First-principles data

the Ti₅Ni₃ (110) surface in P4/mmm, #123 (10.5 Å thick) was studied in HISS (remark: doubtful: it includes the strain energy of another functional's geometry), where its E_surf equals 1.98 J/m^2.

Within DFT-r2SCAN, the (11-20) surface of Ti2TaMo3 in P3m1 (6.8 Å film) is found to have an E_surf of 2.54 J/m^2.